{"compound": "low-density amorphous InGaZnO4 (4.75 g/cm³)", "system": "In atom (neighbours O at 2.12, 2.15, 2.17, 2.20 and 2.23 Å; nearest metal Zn at 3.17 Å; 4.34 Å from the defect) at interstitial H (charge 0; as H on metal; nearest metals Zn at 1.7 Å, Ga at 2.0 Å, Zn at 3.3 Å, Zn at 3.7 Å and In at 3.7 Å)", "method": "HSE06 on r2SCAN geometries", "remark": "a learned potential made the glass; the structure isn't a minimum in HSE06; this form is never the stable one in HSE06", "s-projected atomic spin population (PAW sphere) [electrons]": -0.002, "p contribution to the atom's net spin in its projector augmented-wave (PAW) sphere [electrons]": 0.000, "d-orbital spin population in the atom's PAW sphere [electrons]": 0.000}